First-principles data

Crystal & Symmetry & System & Theory & DOS within ~0.2 eV of EF [states/eV per atom] & Strain energy [meV atom⁻¹] & Axial stress under uniaxial loading (tensile positive) [GPa] \\
\hline
Ag1 Au4 In2 Sn1 & Pmm2, No. 25 & under uniaxial strain of -2.25% in the [100] direction & GGA-PBEsol & 0.318 & 1.407 & -0.997 \\